## glassy In2O3, In atom (bonded to 5 O; 3.99 Å from the defect) at an O vacancy holding one H (charge -1; as H on metal; the missing O was bonded to 3 In; nearest metals In at 1.4 Å, In at 1.9 Å, In at 2.3 Å, In at 3.1 Å and In at 3.8 Å)
r2SCAN results
remark: such values missed their lab check, which had only other elements; a learned potential made the glass; metals trap two of the electrons, and in HSE06 such forms are almost never as stable as charge +1
¹¹⁵In C_Q: 315 MHz
η (EFG): 0.07

## non-crystalline InGaZnO4 formed by cooling at 270 kelvin per picosecond, In atom (bonded to 6 O; 3.69 Å from the defect) at interstitial H (charge -1; as H on metal; nearest metals Ga at 1.6 Å, Zn at 2.5 Å, Zn at 2.8 Å, Ga at 3.1 Å and Ga at 3.2 Å)
HSE06 on r²SCAN geometries results
remark: such values missed their lab check, which had only other elements; a learned potential made the glass; usually not the lowest form at this charge; the sign means little, as η is near 1
¹¹⁵In C_Q: 171 MHz

## amorphous In-Zn-O with In:Zn = 1:1, In atom (bonded to 6 O; 3.28 Å from the defect) at interstitial H (charge -1; as H on metal; nearest metals Zn at 1.7 Å, In at 1.9 Å, Zn at 2.5 Å, Zn at 3.2 Å and In at 3.3 Å)
LAK on r²SCAN geometries results
remark: such values missed their lab check, which had only other elements; a learned potential made the glass; usually not the lowest form at this charge
¹¹⁵In C_Q: 146 MHz

## amorphous In-Zn-O with In:Zn = 5:1, In atom (neighbours O at 2.07, 2.12, 2.12 and 2.28 Å; H at 1.98 and 2.10 Å; nearest metal Zn at 3.14 Å; 1.98 Å from the defect) at an O vacancy holding two H (charge 0; as two H on metals; the missing O was bonded to 3 In; nearest metals In at 2.0 Å, In at 2.1 Å, In at 2.3 Å, In at 2.8 Å and In at 3.3 Å)
HSE06 on r²SCAN geometries results
remark: such values missed their lab check, which had only other elements; a learned potential made the glass
¹¹⁵In C_Q: 228 MHz
η (EFG): 0.37